Calculated properties

* sodium lithium antimonide NaLi2Sb (Fm-3m, cubic): DFT-LDA hole conductivity effective mass (directional harmonic mean) 0.238 m_e
* cesium sodium sulfide CsNaS (P4/nmm, tetragonal), at 1.5 GPa: DFT (PBEsol) hole conductivity effective mass (directional harmonic mean) 1.201 m_e
* ceria (CeO2) (Fm-3m), +2.25% biaxial strain in the (001) plane, other dimensions held: mBJ hole conductivity effective mass (directional harmonic mean) 1.781 m_e
* HfSiO4 (I41/amd), at 6 GPa: WC (remark: doubtful) hole conductivity effective mass (directional harmonic mean) 2.148 m_e
* argutite (germanium(IV) oxide): DFT (PBE) hole conductivity effective mass (directional harmonic mean) 1.339 m_e
* cubic boron monophosphide, -0.75% biaxial strain in the (110) plane: DFT (PBE) hole conductivity effective mass (directional harmonic mean) 0.282 m_e, strain energy 2.063 meV per atom, average in-plane stress (tensile positive) -3.298 GPa
* zinc-blende SiGe (F-43m), -1% biaxial strain in the (001) plane: BLYP hole conductivity effective mass (directional harmonic mean) 0.102 m_e, strain energy 2.030 meV per atom, average in-plane stress (tensile positive) -1.368 GPa
* Al2PSb (P-4m2, tetragonal): DFT-LDA hole conductivity effective mass (directional harmonic mean) 0.236 m_e
* gallium aluminum phosphide GaAlP2 (P-4m2, tetragonal), +1% biaxial strain in the (001) plane: r2SCAN meta-GGA hole conductivity effective mass (directional harmonic mean) 0.314 m_e, strain energy 1.726 meV per atom, average in-plane stress (tensile positive) 1.392 GPa
* lithium silver chloride Li3AgCl4 (Pm-3m, cubic): DFT (PBEsol) (remark: doubtful) hole conductivity effective mass (directional harmonic mean) 0.533 m_e
* rock-salt barium monosulfide (Fm-3m, cubic), -1% biaxial strain in the (001) plane: DFT (PBE) hole conductivity effective mass (directional harmonic mean) 0.573 m_e, strain energy 2.222 meV per atom, average in-plane stress (tensile positive) -1.074 GPa
* c-boron nitride, +1% biaxial strain in the (001) plane: DFT-LDA hole conductivity effective mass (directional harmonic mean) 0.520 m_e
* hexagonal trilithium phosphide: r2SCAN meta-GGA hole conductivity effective mass (directional harmonic mean) 0.672 m_e
* YGaN2 (P3m1), -2% biaxial strain in the (0001) plane: GLLB-SC hole conductivity effective mass (directional harmonic mean) 2.874 m_e
* sodium lithium bromide Na3LiBr4 (Pm-3m, cubic): SCAN hole conductivity effective mass (directional harmonic mean) 1.001 m_e
* antifluorite Li2Se (Fm-3m), +1.6% uniaxial strain along [001], other dimensions held: r2SCAN meta-GGA hole conductivity effective mass (directional harmonic mean) 0.624 m_e, strain energy 0.950 meV per atom, applied uniaxial stress (σ > 0 for tension) 1.109 GPa
* antifluorite dirubidium sulfide (Fm-3m, cubic), +2.25% uniaxial strain along [001], other dimensions held: DFT (PBEsol) (remark: doubtful) hole conductivity effective mass (directional harmonic mean) 2.488 m_e
* calcite-type cadmium(II) carbonate: DFT (PBE) hole conductivity effective mass (directional harmonic mean) 1.772 m_e
* potassium cadmium phosphide KCdP (P4/nmm, tetragonal): WC (remark: doubtful) hole conductivity effective mass (directional harmonic mean) 0.513 m_e
* tin cadmium zinc telluride SnCdZnTe3 (P3m1, trigonal): PBEsol+D3(BJ) hole conductivity effective mass (directional harmonic mean) 0.394 m_e
* Mg4Te3Se (Cm, monoclinic): vdW-DF-C09 hole conductivity effective mass (directional harmonic mean) 0.516 m_e
* HInO2 (Pmn21, orthorhombic): DFT (PBEsol) (remark: doubtful) hole conductivity effective mass (directional harmonic mean) 1.649 m_e
* Al3P2Sb (I-4m2): WC (remark: doubtful) hole conductivity effective mass (directional harmonic mean) 0.272 m_e
* cesium gold telluride CsAu3Te2 (P-3m1, trigonal), on the lattice of CsAu3Se2: SCAN hole conductivity effective mass (directional harmonic mean) 0.483 m_e